Simulation summary

An isolated sheet of monoclinic HfPtSSe3 (Cm) (2 layers) was studied in PBE+D3(BJ) (remark: doubtful), where its ionisation energy equals 5.31 eV.
The (1 1 0) surface plane of cubic boron nitride (6.4 Å film) was studied in MS2, where its ionisation energy equals 6.67 eV.
The (10-10) surface plane of wurtzite magnesium telluride (4.0 Å film) was studied in HSE06@PBE, where its ionisation energy equals 6.30 eV.
Within PBEsol, the (11-20) surface plane of trigonal NaSbTe2 (P3m1) (10.4 Å film) (remark: doubtful: the cells may differ in a second way, such as a distortion that only some of them made, so their differences needn't come from the stated change) is found to have an ionisation energy of 4.96 eV.